DFT results

With r2SCAN+rVV10//rev-vdW-DF2, we obtain for transfer of PF₃ from adsorbed Pt(PF₃) to the Pt(111) surface, leaving a Pt adatom (remark: this method puts whole depositions too far uphill) a ΔE of reaction with adsorbates at infinite separation of 0.07 eV.

Calculations on an unsupported 10-cation-layer slab model of the rutile (P42/mnm) TiO₂ (001) surface (2×2 cell, with 2 × (3 O replaced by 2 N) on each face per 84 Å² cell) with r2SCAN+rVV10 (remark: not checked against measurements) yield a cation layer 7–8 spacing change vs. bulk (layer 1 on the higher-E_vac side) of -0.6 %, a cation layer 8–9 spacing change vs. bulk (layer 1 on the higher-E_vac side) of 13.2 % and a cation layer 9–10 spacing change vs. bulk (layer 1 on the higher-E_vac side) of -37.3 %.

Calculations on Te on Si's site next to Te on Si's site in diamond cubic Si in Fd-3m (net spin 0 μB at charge +2 and 1 μB at charge +1) with HISS (remark: it has rearranged away from the named sites; such barriers missed their lab check, and real ones can be far lower) yield a nonradiative electron capture barrier in the Marcus approximation, charge state +2 before capture of 0.67 eV.

With PBE0-D4//rev-vdW-DF2, we obtain for solid La(C11H21Si2)3 (C11H21Si2 has SMILES C[Si](C)(C)c1cc[c-]([Si](C)(C)C)c1) (molecular crystal, space group P21/c, 4 formula units per primitive cell, hypothetical packing copied from the Y analogue) (remark: the same calculation in rev-vdW-DF2 missed its lab check on differences between like compounds) an electronic energy change on sublimation (no vibrational terms) of 152.8 kJ mol⁻¹, a Δ_subH at 298 K (approximated by static Δ_subE − 2RT) of 147.9 kJ mol⁻¹ and a D4 contribution to ΔE_sub (static) of 190.6 kJ mol⁻¹.